Simulation summary

Compound; Case; Method; Remark; Result
N2 O1 Si2; N primary knock-on atom (PKA), sinoite, lattice axes ordered c < b < a, site with 3 bonds to Si, 200-atom cell, 0 K, primary knock-on directed roughly 3° off [010], 26° from the nearest bond direction, line passing 0.6 Å from the N atom 2.8 Å ahead, single MD trajectory, recoil energy 27.1 eV; r²SCAN molecular dynamics; -; kinetic energy of the primary knock-on atom at 292.87 fs 0.14 eV
B1 CaO with 1 substitutional Mg on the Ca sublattice per 16-formula-unit supercell; stress-free, space group Im-3m, pseudocubic axes a ≤ b ≤ c, single domain at 0 K and fixed strain; DFT (LDA); not checked against measurements; "large-signal permittivity along c over ±1 MV/cm 16.2; induced polarization ΔPc (E ∥ c, 1 MV/cm) 1.35 μC cm⁻²; dielectric energy density at an applied field of 1 MV/cm in the c direction 0.67 J/cm³"
wurtzite AlN; C_N-Va_N associate, charge +3, Cs symmetry, atom: the defect's C, with 4 Al as neighbours; HSE06 at r²SCAN's lattice; -; Einstein wavenumber ν̃_E in the stiffest direction with the remaining atoms held fixed 790 cm⁻¹
α-cristobalite SiO2(101) with 4.9 single silanols per nm²; "Fe atom (in FeHO; bonded to O, and to 2 O of the surface) of the adsorbed product of the step O-Fe(C5H5)* + H2O → O-Fe(OH)* + CpH (earlier: FeCp2 binds at O-H and loses Cp as CpH), coverage 0.61 per nm²"; r²SCAN ΔSCF on r²SCAN+rVV10 geometries; "not checked against measurements; the product may have lower forms; less sure, as electrons probably drifted into a level that the hole pulls down; about the mean of a spin-split line; functionals disagree widely; less sure for a transition metal in a compound"; "core-level Fe 2p3/2 binding-energy shift (relative to Fe bonded to 10 C in gaseous FeCp2) 2.45 eV; final-state (screening) part of the Fe 2p3/2 shift (relative to Fe bonded to 10 C in gaseous FeCp2) 1.02 eV"
a-Ga-Zn-O (cation ratio Ga:Zn = 5:1); Ga atom (bonded to 5 O at 1.91 to 2.07 Å), defect-free, melt-quenched sample 6; LAK on r²SCAN geometries; "such values missed their lab check; a learned potential made the glass; the sign means little, as η is near 1"; nuclear quadrupole coupling constant C_Q of ⁷¹Ga -13.9 MHz
diamond cubic Si; Mg_i defect, charge +1, spin 1/2, about Td symmetry, nucleus: Si with 4 Si at 2.36 to 2.43 Å and 1 Mg at 2.78 Å, 2.78 Å from the atom with the most spin, mean of 6 alike; r²SCAN on HSE06 geometries; "probably depends on the cell's size; sensitive to the k-mesh"; atomic spin population (Voronoi partitioning) 0.008 electrons
amorphous Al2O3 on β-Ga2O3(-201); "interstitial H (charge +1; 4.5 Å into the amorphous Al2O3 from the interface; nearest its centre are H at 0.0 Å, O at 1.0 Å and O at 1.8 Å) in a stack"; PBEsol on HSE06 geometries; "atoms' shifts narrowly missed their lab check; one small model of the interface; the glass has partly ordered; includes a wider rearrangement of the stack"; "defect-induced Al 2p BE shift in the initial-state approximation (one atom, 3.3 Å from the defect center) 0.61 eV; defect-induced O 1s BE shift without final-state effects (one atom 3.4 Å from the defect center, lower signed value of the 2 site types there) 0.11 eV; initial-state ΔBE(O 1s) due to the defect (single atom, higher ΔBE of 2 site types 3.4 Å from defect center) 0.53 eV; defect-induced Al 2p BE shift in the initial-state approximation (one atom, 3.5 Å from the defect center) 0.65 eV"
bare Cu(111) surface; "reaction WCl4* → WCl3* + Cl* (further dissociation; following WCl5 → WCl4* + Cl*; the grafted W is bonded to seven Cu of the surface), in-plane supercell area 0.88 nm²"; rev-vdW-DF2//r²SCAN+rVV10; not checked against measurements; "Ea 0.30 eV; reverse activation energy 0.10 eV"